{"compound": "Ti4Fe11O20", "space_group": "C2/c", "method": "r2SCAN+U", "shear elastic modulus [GPa]": 52, "E-modulus [GPa]": 140}
{"compound": "Al2CuSiTe6", "space_group": "C2", "method": "r2SCAN+rVV10", "formation enthalpy [eV per atom]": -0.30}